DFT results

With PET-MAD-S 1.6 (machine-learned potential), we obtain for K2AuH (R-3m) a lowest optical-branch frequency at the BZ center (negative for an imaginary mode) of 82.72 cm⁻¹. With DFT (PBEsol), we obtain for K3Ta2BiO9 (P-3m1) (+0.75% biaxial strain in the (0001) plane) a lowest optical-branch frequency at the BZ center (negative for an imaginary mode) of 128.5 cm⁻¹. Calculations on ZrIrCu (Cmcm) with hybrid DFT (HSE06) yield a lowest optical-branch frequency at the BZ center (negative for an imaginary mode) of 89.75 cm⁻¹. With DFT (PBEsol), we obtain for TaVGe2Si2 (Amm2) a lowest optical-branch frequency at the BZ center (negative for an imaginary mode) of 121.7 cm⁻¹, an electron-phonon coupling constant λ of 0.253 and a mean free path l_e of conduction electrons at 300 K of 11.48 nm. Calculations on ordered Cd0.5Mg0.5Se (P4/mmm) with DFT (PBEsol) yield a lowest optical-branch frequency at the BZ center (negative for an imaginary mode) of 48.99 cm⁻¹. Calculations on Li2SrI4 (C2/m) (on the lattice of Li2CaI4) with PET-OMat-S (machine-learned potential) yield a lowest optical-branch frequency at the BZ center (negative for an imaginary mode) of 26.90 cm⁻¹. Calculations on Bi2AsN (P4/mmm) (lattice fixed to that of Y2AsN) with hybrid DFT (HSE06) yield a lowest optical-branch frequency at the BZ center (negative for an imaginary mode) of -264.2 cm⁻¹. Calculations on MgScIrNi (F-43m) with HISS yield a lowest optical-branch frequency at the BZ center (negative for an imaginary mode) of 152.8 cm⁻¹. Calculations on beta-zirconium nitride bromide with HSE06+D3(BJ) yield a lowest optical-branch frequency at the BZ center (negative for an imaginary mode) of 90.30 cm⁻¹. With DFT (r2SCAN), we obtain for ordered In0.5Ga0.25Al0.25Sb0.75As0.25 (P1) ((001)-plane biaxial strain: -1%) a lowest optical-branch frequency at the BZ center (negative for an imaginary mode) of 51.22 cm⁻¹. Calculations on AgHfZn4 (P6/mmm) with DFT (PBEsol) (remark: doubtful: two programs disagree under PBEsol) yield a lowest optical-branch frequency at the BZ center (negative for an imaginary mode) of 78.61 cm⁻¹. With DFT (PBEsol), we obtain for MnCoRuSn (Pmmm) a lowest optical-branch frequency at the BZ center (negative for an imaginary mode) of 102.3 cm⁻¹. With DFT (PBEsol), we obtain for Lu2SnSe (R-3m) a lowest optical-branch frequency at the BZ center (negative for an imaginary mode) of 84.81 cm⁻¹, a phonon contribution to the basal-plane electrical resistivity at 300 K of 46.66 micro-ohm cm, a phonon-limited electrical resistivity ρ_c at 300 K of 74.57 micro-ohm cm, an electron-phonon coupling constant λ of 0.407 and a mean free path l_e of conduction electrons at 300 K of 5.537 nm. With DFT (r2SCAN), we obtain for CdAl4As4Te (R3m) (on the lattice of CdAl4P4Te) a lowest optical-branch frequency at the BZ center (negative for an imaginary mode) of 18.93 cm⁻¹. With PET-OMAD-S (machine-learned potential), we obtain for wurtzite BP (P63mc) (+2.25% biaxial strain in the (11-20) plane) a lowest optical-branch frequency at the BZ center (negative for an imaginary mode) of 196.1 cm⁻¹. With SevenNet-0 (machine-learned potential), we obtain for PbNbP2O8 (C2/m) a lowest optical-branch frequency at the BZ center (negative for an imaginary mode) of 14.58 cm⁻¹.